First-principles data

crystal & space group & theory & result \\
\hline
C14H13N5O2S & P-1 & r²SCAN+rVV10 & density of states effective mass for electrons 7.9 m_0; effective density of states at the conduction band edge at 300 K 5.6e+20 per cm³; CB1–CB2 separation 0.08 eV; effective mass of holes 42 m_0; hole DOS effective mass 16 m_0; N_v at 300 K 1.6e+21 per cm³ \\
Cd3PI2Cl & Pm & r²SCAN+rVV10 shifted to the HSE06 gap & theoretical absorption onset energy minus bandgap 0.15 eV; direct absorption onset at α = 10 μm⁻¹ 3.30 eV; direct absorption coefficient at 589 nm 0.00 per μm; ideal solar conversion efficiency of a 0.5 micron thick PV cell without phonon-assisted absorption 15.7 % \\
MgPtAg2 & P4/mmm & r²SCAN & formation energy from the elements -0.35 eV atom⁻¹ \\
YAgAl & C2/m & r²SCAN & unscreened Drude plasma frequency ħω_p 3.85 eV; minimum unscreened plasma energy over polarizations 3.14 eV; ħω of the lowest plasmon 12.69 eV; localised surface plasmon Q factor (−ε_1/ε_2) for 633 nm light 0.42; percentage of solar radiation absorbed by an opaque slab 41 %; T_lum (film thickness 10 nm) 37 % \\
YMgAuGa & F-43m & r²SCAN & bare plasma frequency ω_pl 5.94 eV; root-mean-square Fermi velocity 10.0 ×10⁵ m/s; ρλ 14.0 ×10⁻¹⁶ Ω m² \\
CsTmCoS3 & Cmcm & r²SCAN+rVV10 & modulus of the cobalt nuclear quadrupole coupling e²Qq/h 21.6 MHz; highest zero-field quadrupole resonance frequency of the Co nuclei 4.22 MHz \\
Na2Pb3Br8 & C2/m & r²SCAN+rVV10 & dE_g/dP -38.0 meV/GPa; theoretical band gap volume deformation potential 0.70 eV; theoretical rate of change of the minimum vertical gap with the natural logarithm of volume 0.70 eV; hydrostatic bulk modulus 18.5 GPa \\
Y2NiRh & P21/m & r²SCAN & density of states at the Fermi level 0.59 per eV per atom \\
CsAmCl6 & R-3m & r²SCAN+rVV10 & V/N 31.3 A^3/atom \\
WTe2 & P-6m2 & r²SCAN shifted to the HSE06 gap + spin-orbit coupling & ordinary refractive index at 589 nm 4.51; real part of the refractive index for E ∥ c at 589 nm 3.74 \\
Sc5HfGa3 & P63/mcm & r²SCAN & total magnetic moment per atom 0.35 μB/atom \\
SrPtBi2 & Cmcm & r²SCAN+rVV10 & main component V_zz of the EFG tensor at Sr -0.41 ×10²¹ V/m²; strontium electric field gradient (EFG) asymmetry parameter 0.51; modulus of the strontium nuclear quadrupole coupling e²Qq/h 3.02 MHz; highest zero-field quadrupole resonance frequency of the Sr nuclei 0.493 MHz \\